First-principles data

Q: What does rSCAN give for the (110) surface of galena (PbS) (Fm-3m) (10.6 Å film)?
A: The ionisation energy is 4.55 eV.
Measurements on PbS (Fm-3m) find an ionisation energy of 5 eV (photoemission threshold).

Task: estimate the r2SCAN result for cubic Cd4Se3S (P-43m).
Answer: cell volume per atom 28.1 Å^3/atom

Task: estimate the LDA result for the (11-20) surface plane of trigonal W2Ag (P-3m1) (11.6 Å thin film).
Answer: work function 4.98 eV

Task: estimate the PBE result for the (110) surface plane of rock-salt InP (5.9 Å thin film).
Answer: surface energy γ 0.71 J/m^2
In experiments on InP (F-43m), the surface energy is 0.86 J/m² (single crystal, (110) face, indentation bend fracture).

Q: What does PBE0@PBE give for the (010) surface plane of monoclinic TaNbO5 (Cm) (5.8 Å thin film)?
A: The theoretical electronic band gap is 5.16 eV.

Task: estimate the PBE result for orthorhombic Pb2TiSnO6 (Amm2).
Answer: cell volume per atom 13.9 Å^3/atom

Q: What does PBE give for the (100) surface plane of orthorhombic In5P3As2 (Imm2) (6.4 Å thin film)?
A: The surface energy γ is 0.57 J/m^2.

Task: estimate the PBE+D3 result for orthorhombic In2Te5 (Cmc2_1) (remark: doubtful: it includes the strain energy of another functional's geometry).
Answer: formation energy from the elements -0.23 eV per atom
As measured, In2Te5 (phase not stated) has a formation enthalpy of -45.8 kcal/mol (298 K).

Task: estimate the PBEsol result for Zr substituting for W (site 4 of 4) in W3Mo (Cmmm) (4.17% Zr).
Answer: near-Fermi-level density of states (DOS, window half-width ≈ 0.4 eV) 0.476 states/eV per atom

Task: estimate the PBEsol result for the (11-20) surface plane of rhombohedral LiNbS3 (R3c) (12.6 Å thin film).
Answer: ionisation energy 6.10 eV

Task: estimate the LDA result for a (010) film of TiGeSi (about 8 Å thick (on the ordered crystal's own axes), with Ta for the outermost Ge).
Answer: work function 4.09 eV

Q: What does r2SCAN+SOC give for the (110) surface plane of tetragonal Hf2TiC3 (I4/mmm) (11.3 Å thin film)?
A: The work function is 4.20 eV.

Q: What does PBEsol give for In substituting for Si (site 2 of 2) in HfZrSi2O8 (I-4m2) (1 in 6) (remark: doubtful: the moment doesn't fit the electron count, so bands are partly filled on this k-mesh)?
A: The net magnetic moment of the simulation cell (spin only) is 0.556 μ_B and the maximum spin magnetic moment on a single atom is 0.055 μ_B.

Task: estimate the vdW-DF-C09 result for the (100) surface plane of orthorhombic HfZrAs4 (Pmn2_1) (7.3 Å thin film) (remark: doubtful).
Answer: near-Fermi-level density of states (DOS, window half-width ≈ 0.2 eV) 0.213 states/eV per atom

Q: What does LDA give for a freestanding sheet of trigonal GaScO3 (P3m1) (1-layer) (remark: doubtful)?
A: The CBM depth below vacuum is 5.04 eV.

Q: What does rVV10 give for orthorhombic MnCrAl2O4Cl4 (Fmm2) (remark: doubtful: the cell and its end members may not have kept one structure)?
A: The excess enthalpy over a mechanical mixture of Pmm2 CrAlO2Cl2 and Pmm2 MnAlO2Cl2 is -7.541 meV/atom.

Q: What does PBE+D3(BJ) give for monoclinic W2ReS6 (Cm)?
A: The near-Fermi-level density of states (DOS, window half-width ≈ 0.2 eV) is 0.454 states/eV per atom.

Q: What does PBEsol give for the (10-10) surface plane of trigonal PtSeTe (P-3m1) (10.2 Å thin film)?
A: The surface energy γ is 0.68 J/m^2.

Q: What does HSE06 give for the point defect V_{S}⁰ (next to 3 Cr and 1 Cu) in cubic CuAlCr4S8 (F-43m) (supercell size: 28 atoms)?
A: The theoretical largest energy gap near the Fermi level is 0.735 eV, the theoretical E_gap (HOMO-LUMO) is 0.361 eV, the net magnetic moment of the simulation cell (spin only) is 26 μ_B and the maximum spin magnetic moment on a single atom is 3.605 μ_B.

Q: What does rSCAN give for a freestanding sheet of hexagonal GeC (P-6m2) (1-layer) (remark: doubtful: it includes the strain energy of another functional's geometry)?
A: The formation energy from the elements is 0.83 eV per atom.

Q: What does PBE+D3(BJ) give for the (110) surface plane of orthorhombic Si2N2O (Cmc2_1) (18.7 Å thin film)?
A: The CBM depth below vacuum is 2.68 eV.

Q: What does LDA give for the point defect V_{Cu}⁰ in monoclinic Be3Cu (C2/m) (Cu-rich limit, 24-atom supercell)?
A: The ΔEf is 1.52 eV.

Q: What does PBEsol give for the (001) surface plane of monoclinic FeCo3 (P2/m) (8.1 Å thin film)?
A: The near-Fermi-level density of states (DOS, window half-width ≈ 0.2 eV) is 1.090 states/eV per atom, the degree of spin polarisation around EF is -66.21 % and the maximum spin magnetic moment on a single atom is 2.650 μ_B.

Task: estimate the SevenNet-l3i5 (machine-learned potential) result for a neutral Ir vacancy (6-fold site) in Sc4Ir7Si6 (Im-3m) (34-atom cell, from the pure elements).
Answer: ΔEf 2.64 eV